rock-salt SnSb in Fm-3m | GGA-PBEsol | resistivity at 300 K: 9.2 μΩ cm [experiment: SnSb (phase not stated): resistivity = 28.4 μΩ cm (298 K)]